Calculated properties

PBEsol predicts that Co$_{6}$TaTi (Pmm2) has a calculated bandgap of 0.00 eV.

HSE06 predicts that Ge3AsO4F3 (R3) has a calculated bandgap of 5.14 eV.

HSE06 predicts that a (100) film of La2Rh2Pd (about 9 Å thick (on the ordered crystal's own axes)) has a calculated bandgap of 0.00 eV.

HSE06 predicts that a (1 1 0) slab of SnCuAg (F$\bar{4}$3m) (8.6 Å thick film) has a calculated bandgap of 0.00 eV.

HSE06 predicts that a (0 1 0) slab of TbSeO$_{3}$Cl (Pnma) (3.5 Å thick film) has a calculated bandgap of 6.00 eV.

HSE06 predicts that a (001) film of Sc6Ag5Sn (about 7 Å thick ({110} on the underlying cubic axes), with Mg for the outermost Ag) has a calculated bandgap of 0.00 eV.

r2SCAN predicts that AlMn$_{2}$ (I4/mmm) has a calculated bandgap of 0.00 eV.

PBEsol predicts that a (100)-oriented slab of InNi$_{2}$Sc$_{2}$ (about 7 Å thick, orientation given in the ordered crystal's axes, with copper in place of the outermost nickel) has a calculated bandgap of 0.00 eV.